Simulation summary

With HSE06+SOC, we obtain for electrons in RbCdAuS2 (space group Pcca) a thermoelectric power (TEP) at 600 K with doping of 1e+18 per cubic centimetre of -531 μV/K, a thermoelectric power (TEP) at 600 K with doping of 1e+19 per cubic centimetre of -335 μV/K, a thermoelectric power (TEP) at 600 K with doping of 1e+20 per cubic centimetre of -156 μV/K and a thermoelectric power (TEP) at 600 K with doping of 1e+21 per cubic centimetre of -50 μV/K.